Calculations on the coincidence interface of tetragonal MoSi2(110) with O-terminated α-quartz SiO2(0001) (surface cell ratio 9:7, misorientation 19°, ε1 = 4.4% and ε2 = 4% in SiO2) with r²SCAN (remark: an idealized interface; the partner is strained, as a thick film wouldn't be; a lower structure may exist; the partner has distorted) yield a d_min(Mo-O) across the interface of 1.95 angstrom, a d_min(Mo-Si) across the interface of 3.43 angstrom, a d_min(Si-O) across the interface of 1.62 angstrom and a shortest Si-Si distance across the interface of 2.95 Å.